According to HSE, Pt7ZnCu in P312 has an electronic density of states near the Fermi level (within about 0.4 eV) of 0.594 states/eV per atom, a Voigt–Reuss–Hill shear modulus of 78.84 GPa, a Hill-averaged Young's modulus of 213.4 GPa, a frequency of the highest optical mode at Γ in the computed cell of 204.6 cm-1, a ΔH_mix relative to Pt7Cu2 (P-31m) and Pt7Zn2 (P-31m) of -15.53 meV per atom and a ν (Hill average) of 0.353.
At the r²SCAN+rVV10 level, the Ca-Ir-Au compound CaIrAu in Imma, orthorhombic shows an electronic density of states near the Fermi level (within about 0.4 eV) of 0.619 states/eV per atom.
At the HISS level, the Ni-Ag-Cu-In compound Ni2AgCuIn8 in P422, tetragonal shows an electronic density of states near the Fermi level (within about 0.4 eV) of 0.347 states/eV per atom.
At the GGA-PBEsol level, a neutral Y-on-Sc antisite defect in yttrium scandium gallium nitride YSc2GaN in P4/mmm, tetragonal (periodic cell with 30 atoms) shows an electronic density of states near the Fermi level (within about 0.4 eV) of 0.431 states/eV per atom.
According to GGA-PBEsol, the Ti-Al compound Ti7Al in Fm-3m, cubic has an electronic density of states near the Fermi level (within about 0.4 eV) of 1.465 states/eV per atom.
At the r²SCAN level, a Co substitutional on Fe (site 1 of 3) in iron germanide Fe5Ge3 in C2/c, monoclinic (1 of 20 replaced) shows an electronic density of states near the Fermi level (within about 0.4 eV) of 0.539 states/eV per atom, a spin polarisation in the vicinity of the Fermi level of -38.90 %, a net spin magnetisation per cell of 48.04 μ_B and a largest on-site spin moment of 2.756 μ_B.
According to WC, Fe2MnSnN in P4/mmm has an electronic density of states near the Fermi level (within about 0.4 eV) of 0.948 states/eV per atom, a spin polarisation in the vicinity of the Fermi level of -8.85 % and a largest on-site spin moment of 2.056 μ_B.
At the r²SCAN level, a neutral K vacancy in potassium hafnium tantalum oxide K2HfTaO6 in Fm-3m, cubic (periodic cell with 40 atoms) shows an electronic density of states near the Fermi level (within about 0.4 eV) of 0.564 states/eV per atom.
According to r²SCAN, a Sb substitutional on Si in iridium platinum silicide IrPtSi4 in Fddd, orthorhombic (1 of 16 replaced) has an electronic density of states near the Fermi level (within about 0.4 eV) of 0.179 states/eV per atom.
At the r²SCAN+SOC level, a S substitutional on P in In3 P1 Sb2 in P-3m1, trigonal (1 of 4 replaced) shows an electronic density of states near the Fermi level (within about 0.4 eV) of 0.448 states/eV per atom.
According to optB88-vdW, the tantalum niobium molybdenum carbide Ta2Nb4MoC7 in R-3m, rhombohedral has an electronic density of states near the Fermi level (within about 0.4 eV) of 0.405 states/eV per atom.
At the r²SCAN level, the Hf-Co-Sn compound Hf2CoSn in P2_1/m, monoclinic shows an electronic density of states near the Fermi level (within about 0.4 eV) of 0.693 states/eV per atom.